With rev-vdW-DF2, we obtain for the reaction AlCpI2* → AlCpI* + I* on Al-terminated Al3Ti(110) (remark: this method puts whole depositions too far uphill) a Δ_rE for separately adsorbed species of 0.05 eV.

With hybrid DFT (HSE06), we obtain for an O vacancy near the interface of the (001) face of monoclinic HfO2 on amorphous SiO2 (4.6 Å from interface 2 in a-SiO2, coordinated by 2 Si) (remark: one site in one model; not converged with the cell's size; this method missed its lab check) a +2/0 transition energy with respect to the valence-band top of monoclinic HfO2 of 1.64 eV, a (+2/0) defect level below E_C of monoclinic HfO2 of 4.04 eV, an ε(+2/0) − E_VBM, a-SiO2 of 2.24 eV and a (+2/0) charge transition level below the CBM of amorphous SiO2 of 5.23 eV.

Calculations on a complex of a Ga vacancy and added H near the a-Al2O3/a-InGa3Zn2O8 heterointerface (d_int = 2.2 Å (in a-InGa3Zn2O8, from interface #1)) with hybrid DFT (HSE06) (remark: one site in one model; includes a wider rearrangement of the stack; this method missed its lab check) yield an ε(+2/+1) − E_VBM, a-InGa3Zn2O8 of 1.11 eV and an ε(+1/0) − E_VBM, a-InGa3Zn2O8 of 1.42 eV.

With rev-vdW-DF2//r2SCAN+rVV10, we obtain for the removal of one surface atom as WF6(g) on F-covered W(110) at a coverage of 21.2 F atoms/nm², starting from the clean surface (0.85 nm² slab cell) (remark: not checked against measurements; a rebuilt layer, which a real surface needn't reach; an upper bound) an E_rem, lowest value among the sites found, any ligands sourced from the surface of 0.37 eV.

With DFT (r2SCAN), we obtain for an O atom (of a hydroxyl; neighbours Ga at 2.04 Å (which has 5 O), Zn at 2.16 Å (5 O), In at 2.18 Å (6 O); H at 1.001 Å; 1.0 Å from the defect) at interstitial H (charge +1; as a hydroxyl; nearest metals Zn at 2.3 Å, Ga at 2.4 Å, Zn at 2.4 Å, In at 2.6 Å and Zn at 2.7 Å) in amorphous InGaZnO4 (cooled at 3 K/ps) (remark: not checked against measurements; a learned potential made the glass; without the cell's charged background, about 0.2 eV higher per unit of positive charge; with the core hole its sign may differ) an initial-state oxygen 1s core-electron binding energy minus its mean value in the film without defects of 0.40 eV and an initial-state ΔBE(O 1s) vs. the same atom without the defect of 0.96 eV.

Calculations on an O atom (bonded to 2 In and 2 Zn at 1.91 to 2.22 Å) in a-In–Ga–Zn–O with cation ratio In:Ga:Zn = 2:1:2 (sample 3, generated by quenching, no defect introduced) with DFT (r2SCAN) (remark: such values missed their lab check; a learned potential made the glass) yield a ¹⁷O C_Q of 2.37 MHz and a quadrupole asymmetry parameter η of 0.52.

With HSE06 ΔSCF on r2SCAN+rVV10 geometries, we obtain for a C atom (in C2H5; bonded to 3 H and C) of reacted ZnEt2 (split into C2H5Zn (on Ge) and C2H5 (on Ge)) on clean Ge(100)-p(2×2) surface with asymmetric dimers (adsorbate coverage of 0.78 per nm²) (remark: not checked against measurements; other products may be lower) a core-level C 1s binding-energy shift (relative to C bonded to 3 H and C in gaseous ZnEt2) of -0.91 eV.

Calculations on an O atom (bonded to 2 In and 1 Ga; 2.67 Å from the defect) at interstitial H (charge -1; as H on metal; nearest metals Zn at 1.7 Å, In at 1.9 Å, In at 2.8 Å, Zn at 3.0 Å and Zn at 3.2 Å) in amorphous In-Ga-Zn oxide (In:Ga:Zn = 3:1:2) with HSE06 on r2SCAN geometries (remark: such values missed their lab check; a learned potential made the glass; usually not the lowest form at this charge; includes a lasting rearrangement of the glass) yield a ¹⁷O C_Q of 5.82 MHz.

With DFT (PBEsol), we obtain for the band of the bend of CH bonded to two C (mixed with the C-C stretch of CH bonded to two C; the highest in wavenumber of 7 such; one mode per cell) at the reacting site after the step O-H* + SiPh(OMe)3 → O-SiPh(OMe)2* + MeOH on Q³ α-cristobalite SiO2(101) surface (4.9 SiOH nm⁻²) (1.6 nm² per periodic cell) (remark: such values missed their lab check in r2SCAN+rVV10; the product may have lower forms) a harmonic vibrational wavenumber ν̃ of 1415 1/cm.

With optB88-vdW on rev-vdW-DF2 geometries, we obtain for an ordered monolayer of the thiol C10H5F17S (R-SH → RS* + H*, R = 1H,1H,2H,2H-perfluorodecyl, H* on a surface anion) on bare monoclinic HfO2(-111) (3.44 molecules per nm², 3 per cell) (remark: not checked against measurements; protons moved, so the layer isn't quite the equation's product) a SAM formation energy per molecule vs the unfunctionalized surface and gas-phase precursor (negative if exothermic) of -2.46 eV.

With rev-vdW-DF2//r2SCAN+rVV10, we obtain for Mo(C6H6)2 adsorbed on a full inhibitor layer of acetylacetone (enol) (bound by Hacac + OH* → C5H7O2* + H2O; 3.6 per nm²), less one molecule per cell, on non-crystalline Al2O3 with 7.2 surface OH groups per square nanometer (in-plane cell area 1.11 nm²) (remark: not checked against measurements; a structure isn't fully relaxed; one patch of a glass that a learned potential made; the slab has a lower form) a molecular E_ads, negative for exothermic adsorption of -0.49 eV.

Calculations on a free-standing 1.18 nm thick (111) film of Al3Sc (Pm-3m) (5 atomic layers, with 3.5 O atoms/nm² adsorbed in an ordered layer on the top face) with PBEsol on rescaled r2SCAN geometries yield a Fermi-level DOS normalized per conductor atom of 0.365 states/(eV atom).

With r2SCAN+rVV10//rev-vdW-DF2, we obtain for *SiHCl3 → *SiCl3 + *H over Co(0001) (remark: not checked against measurements) a Δ_rE for separately adsorbed species of -1.61 eV.

Calculations on gaseous TaCl2(NH2) (name: amidodichlorotantalum) with binary-encounter-Bethe (BEB) theory on Hartree-Fock orbitals with an ωB97M-V threshold (remark: not checked against measurements; Hartree-Fock's electronic state may differ from DFT's; a ground state's spin is unsure; spin-contaminated) yield a total cross section for ionization by electron impact at 50 eV of 13.1 Å², a total cross section for ionization by electron impact at 70 eV of 13.6 Å², a total cross section for ionization by electron impact at 100 eV of 13.1 Å², a total cross section for ionization by electron impact at 200 eV of 10.2 Å², a total cross section for ionization by electron impact at 500 eV of 5.94 Å² and a total cross section for ionization by electron impact at 1000 eV of 3.58 Å².

With PBE0-D3(BJ)//ωB97X-D3(BJ), we obtain for neutral loss of NH2 on electron ionization of gaseous CuF(NH2) (products: CuF⁺ + NH2 + 2 e⁻) (remark: not checked against measurements) a 0 K thermochemical threshold energy of 13.00 eV.

With hybrid DFT (HSE06), we obtain for a near-interface O vacancy with incorporated NH in model 2 of the a-SiO2/a-InGaZnO4 stack (d_int = 1.2 Å (in a-InGaZnO4, from interface #1)) (remark: one site in one model; the defect moves or rebonds away from this site; a nearby site is lower; a lower structure may be missing; not checked against measurements) an energy of the passivating reaction with atom exchange against N2 and H2 molecules (negative when exothermic), Fermi level mid-gap in amorphous InGaZnO4 of 1.37 eV and a passivation energy by reaction with NH3 and release of H2, negative if exothermic, Fermi level at midgap of amorphous InGaZnO4 of 2.49 eV.